Computed values

Task: estimate the TASK result for O vacancy near the amorphous ZrO<sub>2</sub>/amorphous Al<sub>2</sub>O<sub>3</sub> interface (a-Al<sub>2</sub>O<sub>3</sub> side, 4.2 Å from interface 2, site with 3 Al nearest neighbors) (remark: one site in one model; a metastable level in HSE06; the same calculation in HSE06 missed its lab check).
Answer: transition level above valence band of amorphous ZrO2 (+1/0) 2.87 eV

Task: estimate the HISS result for O vacancy near the amorphous ZrO<sub>2</sub>/amorphous SiO<sub>2</sub> interface (interface 1, depth 0.3 Å into a-ZrO<sub>2</sub>, CN(Si) = 1, CN(Zr) = 1) (remark: one site in one model; a metastable level in HSE06; the same calculation in HSE06 missed its lab check).
Answer: transition level above valence band of amorphous ZrO2 (+1/0) 3.05 eV